Simulation summary

* monoclinic HfO2 (P21/c), ruthenium at an interstitial site (Ru_{i}), charge +3, spin 1/2, about Ci symmetry, nucleus: O with 4 Hf at 2.15 to 2.71 Å and 1 Ru at 2.18 Å, 2.18 Å from the atom with the most spin, mean of 2 alike: r2SCAN on HSE06 geometries (remark: in a test radical the isotropic part was over 25% off the all-electron value) isotropic hyperfine interaction with the oxygen-17 nucleus -0.78 MHz, oxygen-17 anisotropic hyperfine constant b, defined by A∥ = a + 2b -1.89 MHz
* Si, titanium substitutional (Ti_{Si}): HSE06 (remark: this method missed its lab check) only stable charge state 0.00 e
* thermal ALD of MoSi2 on Si-terminated tetragonal MoSi2(112) from Mo((CH3)3CN)2(N(CH3)2)2, then SiH3CH3, doses: 10 Pa for 2 s then 100 Pa for 10 s, with 5 s purges: a mean-field microkinetic model on optB88-vdW//rev-vdW-DF2 (worse than guessing on published processes) (remark: this model missed its lab check; growth from the precursor alone may be false; the model has no sink for the precursor's carbon, so any that stays limits growth; saturation is unsure, as dense layers rebuild the surface; no growth of MoSi2, with solid Si3N4 favoured; that may be false, as this functional puts deposition too far uphill; not yet steady) net growth per cycle (GPC) of Mo at 200 °C 0.00 atoms/nm², net growth per cycle (GPC) of Si at 200 °C 0.0081 atoms/nm², net growth per cycle (GPC) of Mo at 300 °C 0.015 atoms/nm², net growth per cycle (GPC) of Si at 300 °C 0.030 atoms/nm²
* reaction Ru(tmm)* → Ru(CH2C(CH)CH2)* + H* on Ru(10-15), tmm: trimethylenemethane: rev-vdW-DF2 d_TS(C-H), breaking bond 1.57 Å, TS imaginary mode frequency with a frozen slab (absolute value) 831 cm-1, q_ads(TS), net Bader charge -0.54 e, E_ZPE(TS) − E_ZPE(IS) -0.16 eV
* gas-phase dissociative ionization e⁻ + SiMe3I → SiMe3⁺ + I + 2 e⁻: r2SCAN-D4//ωB97X-D3(BJ) (remark: not checked against measurements) minimum energy thermochemically required for the reaction at 0 K 9.71 eV
* Ta5Ge3B (P63/mcm), r²SCAN geometry: r2SCAN + Boltzmann transport with a constant mean free path (remark: this method missed its lab check; the bands' parts of the mean Hall coefficient nearly cancel, so unequal scattering could change even its sign) apparent carrier concentration from the magnitude of the mean Hall coefficient at 295 K 9.28 ×10²² cm⁻³, μ_H/λ at 295 K (mean free path λ in nm) 0.416 cm2/V·s
* amorphous TiO2, one He atom, at one cell's bottleneck, in a ring of 4 Ti and 4 O atoms, centred 1.87 Å from the nearest atom of the undisturbed glass, closest contact He to O 2.00 Å, at the transition state: r2SCAN+rVV10 (remark: a learned potential made the glass) highest harmonic normal-mode frequency of the gas species with the glass network fixed 790 cm-1, ω_harm of the guest (2nd highest mode, fixed host) 710 cm-1
* oxygen vacancy near the a-Al2O3/a-SiO2 interface, 0.1 Å from interface 2 in a-SiO2, coordinated by 1 Al and 1 Si: HSE06 (remark: one site in one model; a metastable level; includes a wider rearrangement of the stack; not converged with the cell's size; this method missed its lab check; includes rebonding) Franck–Condon (vertical) transition level from charge +1 to 0, above E_v of a-Al2O3 4.61 eV, E(q = 0, geometry of q = +1) − E(q = 0, relaxed geometry) 3.12 eV, Franck–Condon (vertical) transition level from charge 0 to +1, above E_v of a-Al2O3 -0.21 eV, E(q = +1, geometry of q = 0) − E(q = +1, relaxed geometry) 1.69 eV, ΔQ between the relaxed geometries of charge states +1 and 0 17.7 amu^½ Å